Calculated properties

Within rev-vdW-DF2, a (3 1 1)-oriented Ni1 Si2 surface (Fm-3m) (outer planes as cut: Ni/Si/Si/Ni at depths of 0.0/0.4/1.2/1.6 Å) (remark: not checked against measurements) is found to have a work function of 4.6 eV. In the lab, Ni1 Si2 (Fm-3m) shows a work function of 5.03 eV.

a two-monolayer pseudomorphic Ag film on Mo(110) was studied in DFT (PBEsol) (remark: the added element's arrangement is assumed), where its work function equals 4.6 eV.

a (0 1 1)-oriented Rh2 Si1 surface (Pnma) (outer planes as cut: Rh2/Rh2/Rh2/Rh2 at depths of 0.0/0.9/1.3/2.2 Å, axes: 5.5 × 3.9 × 7.4 Å) was studied in r²SCAN+rVV10//rev-vdW-DF2 (remark: not checked against measurements), where its work function equals 4.4 eV.

The (557) surface of Ir (Fm-3m) (unreconstructed, vicinal to (111)) was studied in r²SCAN+rVV10 on rescaled PBEsol geometries (remark: not checked against measurements), where its work function equals 5.5 eV. When Ir (A1 (fcc), Fm-3m) is measured, the work function is 5.03 eV (thermionic emission).

a coherently strained Zn monolayer on Cu(100) was studied in DFT (PBEsol) (remark: the added element's arrangement is assumed), where its work function equals 4.5 eV.

Within optB88-vdW//rev-vdW-DF2, the (011) surface of RhSi (Pnma) (outer planes as cut: Si2/Si2/Rh2/Rh2 at depths of 0.0/1.1/1.8/2.1 Å, axes: 5.6 × 3.1 × 6.4 Å) (remark: not checked against measurements) is found to have a work function of 4.6 eV.

Within RPBE on rescaled PBEsol geometries, the (2 1 -1) facet of Mo1 Si2 (C11b structure, unreconstructed, vicinal to (110), second lowest-energy edge termination in PBEsol at midway chemical potentials, whose least coordinated atom is Si with 5 neighbours, with 1 more Si atom per period than the crystal and its terraces would have) (remark: not checked against measurements) is found to have a work function of 4.9 eV.

Within RPBE//rev-vdW-DF2, a (1 1 1)-oriented Ni2 Si1 surface (Pnma) (outer planes as cut: Si/Ni2/Si/Si at depths of 0.0/0.2/0.4/0.6 Å, axes: 5.0 × 3.7 × 7.0 Å) (remark: not checked against measurements) is found to have a work function of 4.6 eV. Experimentally, Ni2 Si1 (Pnma) has a work function of 4.9 eV.

rhodium(111) was studied in r²SCAN+rVV10 (remark: the slab's magnetism may be an artefact), where its work function equals 5.2 eV.

TiN(111), with a full layer of O in the places of the next N was studied in PBEsol on r²SCAN+rVV10 geometries (remark: an idealized termination), where its work function equals 5.7 eV.

The (111) surface of NiSi (Pnma) (outer planes as cut: Ni/Si/Ni/Si at depths of 0.0/0.7/1.0/1.1 Å, axes: 5.2 × 3.4 × 5.6 Å) was studied in r²SCAN+rVV10//rev-vdW-DF2 (remark: not checked against measurements), where its work function equals 4.8 eV. In experiments on NiSi (Pnma), the work function is 4.82 eV.

Within RPBE//rev-vdW-DF2, the (110) surface of ZrSi2 (Cmcm) (outer planes as cut: Zr/Si/Si/Si at depths of 0.0/0.5/1.2/1.6 Å, axes: 3.7 × 14.8 × 3.7 Å) (remark: not checked against measurements) is found to have a work function of 3.1 eV. In the lab, ZrSi2 (Cmcm) shows a work function of 3.95 eV.

Within r²SCAN on r²SCAN+rVV10 geometries, H/Co(0001) (1 ML, fcc hollow) is found to have a work function of 4.8 eV.

Within DFT (PBEsol), a (1 1 0)-oriented Si2 W1 surface (C11b structure, unreconstructed) (remark: not checked against measurements) is found to have a work function of 4.4 eV.

Within RPBE on rescaled PBEsol geometries, the (5 5 -1) facet of Al1 Ni1 (Pm-3m) (unreconstructed, vicinal to (110), most stable step-edge termination (PBEsol, mid-range chemical potentials), lowest-coordinated atom 7-fold Al, excess of 0.5 Al atoms per period relative to bulk plus terraces) (remark: not checked against measurements) is found to have a work function of 4.5 eV.

Within r2SCAN meta-GGA, a (1 0 0)-oriented Al1 Ru1 surface (Pm-3m) (17.9 Å slab, cut between atomic planes 1.49 Å apart, with Ru outermost on one side and Al on the other, reconstructed in a cell of 4.22 × 4.22 Å) (remark: r2SCAN probably overstates the clean faces' magnetism) is found to have a work function (on the side cut with Ru outermost) of 4.4 eV and a work function (on the side cut with Al outermost) of 3.2 eV.